[r2SCAN] gallium(III) nitride, N-site C adjacent to N-site C (remark: C_N–C_N(+4) may not be converged; the host may rearrange around C_N–C_N(+4)): (4+/2+) CTL above the VBM = -0.29 eV
[HSE06] barium metagermanate (P212121), Ge self-interstitial: (4+/2+) CTL above the VBM = 1.90 eV, (4+/2+) CTL below the CBM = 3.58 eV, (2+/2-) CTL above the VBM = 4.16 eV, (2+/2-) CTL below the CBM = 1.33 eV
[PBE0] HfSiO4 (I41/amd), B on Si's site next to Ti on Hf's site (remark: the host may rearrange around B_Si–Ti_Hf(+1); the host may rearrange around B_Si–Ti_Hf(+2)): (2+/+) CTL above the VBM = 0.54 eV
[PBE0] tetragonal rutile stannic oxide, Sn-site Zn adjacent to Sn-site Zn (remark: the host may rearrange around Zn_Sn–Zn_Sn(+2); the host may rearrange around Zn_Sn–Zn_Sn(0)): (2+/0) CTL above the VBM = 0.44 eV
[HSE06] GaSc3O6 (R-3), Sc-site Zr (remark: further charges may be stable): (+/0) CTL above the VBM = 5.68 eV, donor ionization energy (+/0) = 0.59 eV
[HSE06] ZnAgNaF4 (Imma), F self-interstitial: acceptor ionization energy (0/-) = 1.66 eV, (0/-) CTL below the CBM = 2.11 eV
[r²SCAN+rVV10 with HSE06 band edges] CdAg2SiTe2Se2 (C2), Cd-site In (remark: further charges may be stable): (+/-) CTL above the VBM = 1.17 eV, (+/-) CTL below the CBM = 0.16 eV
[r²SCAN+rVV10 with HSE06 band edges] BaMg5Bi4 (P-3m1), Pr on Ba's site (remark: 4f levels left out): (+/0) CTL above the VBM = 0.58 eV, donor ionization energy (+/0) = 0.01 eV
[HSE06] Zn2YLaAs2O2 (P4mm), As monovacancy, Wyckoff position 1a (0, 0, 0.46): (+/0) CTL above the VBM = 1.20 eV, donor ionization energy (+/0) = 0.37 eV, acceptor ionization energy (0/-) = 1.26 eV, (0/-) CTL below the CBM = 0.32 eV, (-/2-) CTL above the VBM = 1.36 eV, (-/2-) CTL below the CBM = 0.21 eV
[DD-RSH-CAM] gallium orthoniobate (C2/m), Nb-site W: (+/0) CTL above the VBM = 4.59 eV, donor ionization energy (+/0) = 1.91 eV
[PBE0] β-Ga2O3 (C2/m), S on O's site next to Zn on Ga's site: (3+/+) CTL above the VBM = 2.12 eV, (+/-) CTL above the VBM = 2.35 eV
[r²SCAN+rVV10 with HSE06 band edges] LaPS4 (I41/acd), Hf on La's site, site 8a at 0 0.25 0.38 (remark: further charges may be stable): (+/-) CTL above the VBM = 2.55 eV, (+/-) CTL below the CBM = 0.99 eV